{"formula": "CO2 on clean Pt(111)", "case": "undissociated, 0.94 molecules/nm²", "xc": "r²SCAN+rVV10", "min. nonbonded d(O···Pt), O in adsorbate, Pt in surface [Å]": 3.16, "largest Δd(C-O) on adsorption [Å]": 0.002}